* amorphous SiO$_2$ after drying (1.4 free OH/nm², with strained, exposed Si), those unreacted O-H bonds that were held in place (1 per cell) around the step O-H* + HfCl4 → O-HfCl3* + HCl, A$_{cell}$ = 1.5 nm²: finite-field PBEsol (remark: not checked against measurements; one small patch, and a learned potential made the glass; the product may have lower forms; each bond is taken as a local mode) total IR int. of their str. modes (after step, out-of-plane E-field) 0.0 km/mol